First-principles data

Calculations on the band of the bend of SiH bonded to Cl and two Si (the lower in wavenumber of 2 such; one mode per cell) at the reacting site before the step Cl* + H* → HCl(g) (with both atoms from the first of two neighbouring top atoms that aren't dimerised (SiH-Cl and GeH-H); each site atom also has an outer H) on otherwise hydrogen-saturated 2×1 silicon (001) surface (cell covering 2.4 square nanometres) with DFT (PBEsol) (remark: not checked against measurements; rough, from few k-points) yield an IR intensity per cell summed over both in-plane directions of 640 km/mol.
With DFT (PBEsol), we obtain for the band of the antisymmetric C-H stretch of CH3 bonded to N (the higher in wavenumber of 2 such; 3 modes per cell) at the reacting site after the step Ge-H* + Hf(NMe2)4 → Ge-Hf(NMe2)3* + HNMe2 on Ge(100)-(2×1), with one H on each dimer atom (1.3 nm² cell) (remark: not checked against measurements; the product may have lower forms) an IIR per cell (E ⊥ surface) of 2.8 km/mol.
Calculations on the band of the bend of OH bonded to Si (the higher in wavenumber of 2 such; one mode per cell) at the reacting site after the step O-HfCl3* + NH3 → O-HfCl2(NH2)* + HCl (earlier: HfCl4 binds at O-H and loses Cl as HCl) on low-cristobalite SiO2(101) (single-silanol coverage: 4.9 nm⁻²) (cell covering 1.6 square nanometres) with r²SCAN+rVV10 (remark: not checked against measurements; the product may have lower forms) yield an IIR per cell (E ⊥ surface) of 18 km/mol.
Calculations on the band of the Mo-C stretch of C bonded to Mo and O (the lower in wavenumber of 2 such; one mode per cell) at the reacting site after the step Mo(CO)6 → Mo(CO)5* + CO on NH2/NH-terminated β-Si3N4(0001) (6.0 NH2 nm⁻², 6.0 NH nm⁻²) (cell covering 1.5 square nanometres) with r²SCAN+rVV10 (remark: not checked against measurements; the product may have lower forms) yield an IIR per cell (E ⊥ surface) of 0.7 km/mol.
With DFT (PBEsol), we obtain for the band of the bend of OH bonded to two Al and Hf (the lower in wavenumber of 2 such; one mode per cell) at the reacting site after the step O-H* + HfI4 → O-HfI3* + HI on hydroxylated α-Al2O3(0001) surface with 15.3 bridging OH groups per nm² (cell covering 1.4 square nanometres) (remark: not checked against measurements; the product may have lower forms) an IIR per cell (E ⊥ surface) of 63 km/mol.
With DFT (PBEsol), we obtain for the band of the in-plane vibration of H bonded to three Ru (the higher in wavenumber of 2 such; one mode per cell) at the reacting site before the step Me* + H* → CH4 (earlier: CH4 dissociates at a bond to H) on clean Ru(0001) (cell covering 1.0 square nanometres) (remark: not checked against measurements) an IIR per cell (E ⊥ surface) of 0.0 km/mol.
Calculations on the band of the O-H stretch of OH bonded to Hf (one mode per cell) at the reacting site after the step Mo(CO)6 → Mo(CO)5* + CO on hydroxylated m-HfO2(-111) (2.3 terminal OH and 2.3 μ-OH per nm²) (cell covering 1.3 square nanometres) with DFT (PBEsol) (remark: not checked against measurements; the product may have lower forms; rough, from few k-points) yield an IR intensity per cell summed over both in-plane directions of 7.4 km/mol.
Calculations on the band of the bend of PH bonded to Ga, In and P (the higher in wavenumber of 2 such; one mode per cell) at the reacting site before the step PH3(g) + H* → PH2* + H2(g) (at a surface P atom; with one H on each dimer) on H-covered In0.5Ga0.5P(001)-2×2 (cell covering 1.3 square nanometres) with DFT (PBEsol) (remark: not checked against measurements; rough, from few k-points) yield an IR intensity per cell summed over both in-plane directions of 110 km/mol.